Computed values

We ran r2SCAN on r2SCAN+rVV10 geometries on a free-standing (111) film of 6 cation layers cut from monoclinic (P21/c) HfO2 (bare, doped with 1 Si for Hf per 49 Å² cell, dopants in the middle layers) (remark: not checked against measurements) and found that its Si substitution energy referenced to α-cristobalite (taken up) and monoclinic HfO2 (given off) is 2.308 eV per Si and its absolute change on doping in the vacuum-level difference between the two faces is 0.29 eV.